Computed values

Within r2SCAN meta-GGA, N diffusion along the Σ17 (410)[001] symmetric tilt grain boundary in fcc Cu (remark: this method missed its lab check) is found to have a migration barrier of the interstitial N (along [001]) of 0.61 eV and a migration barrier of the interstitial N (along [1-40]) of 1.49 eV. N diffusion along the Σ17 (530)[001] symmetric tilt grain boundary in bcc Mo was studied in r2SCAN meta-GGA (remark: this method missed its lab check), where its migration barrier of the interstitial N (along [001]) equals 1.31 eV and its migration barrier of the interstitial N (along [3-50]) equals 1.31 eV.